Calculated properties

Mg4NbVAs6 (Cm) by PBEsol (remark: doubtful: it relaxed to a cell whose proportions differ from the given one's by over 8%) → formation energy per atom -0.3 eV/atom
Zn4FeMn (P4/mmm) by HSE06 (remark: doubtful) → formation energy per atom 0.0 eV/atom
AlIn4As3Sb2 (Cm) by PET-OMat-S (machine-learned potential) → formation energy per atom -0.2 eV/atom
In2PBi (I-42d) by rev-vdW-DF2 (remark: doubtful: it includes the strain energy of another functional's geometry) → formation energy per atom 0.0 eV/atom
GaAlNP (P3m1) by r2SCAN+rVV10 (remark: doubtful: it includes the strain energy of another functional's geometry) → formation energy per atom -0.7 eV/atom
ordered In0.75Ga0.25Se (R3m) by MACE-MPA-0+D3(BJ) (machine-learned potential) → formation energy per atom -0.5 eV/atom
YLuO3 (R32) by r²SCAN → formation energy per atom -3.8 eV/atom
AlInScMg (Pmmm) by OFR2 → formation energy per atom -0.4 eV/atom
Sc8CoIr (P-1) by LDA (remark: doubtful: it includes the strain energy of another functional's geometry) → formation energy per atom -0.3 eV/atom
HfNbCN (R3m) by MACE-MPA-0 (machine-learned potential) → formation energy per atom -1.1 eV/atom
NaRbZnS2 (P3m1) by HSE06 → formation energy per atom -1.0 eV/atom
AgGeP (R3m) by r²SCAN → formation energy per atom 0.0 eV/atom
Zr2WIn (P4/mmm) by HSE06 → formation energy per atom -0.2 eV/atom
Al2GaZnAg (I4mm) by PBEsol+D3 → formation energy per atom 0.1 eV/atom
Ru3W (P6_3/mmc) by TM (remark: doubtful: it includes the strain energy of another functional's geometry) → formation energy per atom -0.1 eV/atom
Na2SrSnCl6 (R3) by PBEsol → formation energy per atom -1.8 eV/atom